First-principles data

Compound & Space group & Case & Functional & Remark & Result \\
\hline
1T-titanium(IV) sulfide & P-3m1, No. 164 & Fe incorporated on the Ti sublattice (FeTi), 1 in 9 & MS0 & doubtful: it includes the strain energy of another functional's geometry & ΔE$_{sub}$ 3.7 eV \\
β-lithium ferrophosphate & - & Cr incorporated on the Fe sublattice (CrFe), 1 in 4 & HISS & - & theoretical occupied-unoccupied gap 4.404 eV; cell spin magnetic moment 16 μ_B; largest on-site spin moment 3.606 μ_B \\
TaSe$_{2}$ (tantalum diselenide) & R-3m, No. 166 & two-dimensional structure, 4 layers & r2SCAN+D3(BJ) & - & electronic density of states near the Fermi level (within about 0.2 eV) 0.540 states/eV per atom \\
Cr$_{2}$Ta$_{5}$V & I4/mmm, No. 139 & - & r2SCAN & - & V/N 16 Å^3/atom \\
As$_{4}$Pa$_{3}$ & I-43d, No. 220 & Si incorporated on the As sublattice (SiAs), 1 in 16 & HSE06 & - & electronic density of states near the Fermi level (within about 0.4 eV) 0.953 states/eV per atom \\
MoSe$_{4}$Ti & Cm, No. 8 & two-dimensional structure, 2 layers & HSE06+D3(BJ) & - & electron work function 5.9 eV \\
Hf$_{2}$N$_{6}$YZr$_{3}$ (1 0 0) surface & C2/m, No. 12 & 20.6 Å film & HISS & doubtful: it includes the strain energy of another functional's geometry & surface energy per unit area 1.8 J/m² \\
InLi$_{2}$Mg & Fm-3m, No. 225 & - & PBEsol & - & electronic density of states near the Fermi level (within about 0.2 eV) 0.303 states/eV per atom; mean Fermi velocity ⟨v$_{F}$⟩ 9.999 10⁵ m/s \\
In$_{2}$La$_{4}$O (1 0 0) surface & I4/mmm, No. 139 & 12.2 Å film & HSE03 & - & electronic density of states near the Fermi level (within about 0.2 eV) 0.754 states/eV per atom \\
Al$_{8}$As$_{2}$BiP$_{5}$ & Pm, No. 6 & - & HSE06 & - & mean separation ⟨d⟩ between arsenic and its 4 closest neighbors 2.456 angstrom; mean separation ⟨d⟩ between bismuth and its 4 closest neighbors 2.637 angstrom \\
Ba2Au7Bi & P-4m2 & Sb substituting for Bi, 1 in 4 & SevenNet-0 (machine-learned potential) & - & ΔE$_{sub}$ -0.2 eV \\
As$_{2}$Hf$_{6}$V & P31m, No. 157 & Zr incorporated on the Hf sublattice ($\mathrm{Zr_{Hf}}$) (12-fold site), 1 in 18 & HSEsol & - & electronic density of states near the Fermi level (within about 0.4 eV) 0.567 states/eV per atom \\
FeNi$_{2}$ & P-62m, No. 189 & neutral Fe vacancy (VFe) (site 2 of 2), 27-atom cell, Fe-rich & PBEsol & - & E$_{f}$ 1.1 eV \\
Al$_{2}$NbRh & - & (110)-cut slab, about 8 Å thick (on the ordered crystal's own axes) & HSE06 & - & electronic density of states near the Fermi level (within about 0.2 eV) 0.453 states/eV per atom \\
AsCuMg & P3m1, No. 156 & neutral Cu vacancy (VCu) (10-fold site), 54-atom cell, from the pure elements & r2SCAN & - & E$_{f}$ -0.5 eV \\
CuLi$_{2}$Sn$_{2}$ (0 0 1) surface & I4$_{1}$/amd, No. 141 & 9.6 Å film & HSE06 & doubtful: it includes the strain energy of another functional's geometry & surface energy per unit area 1.1 J/m² \\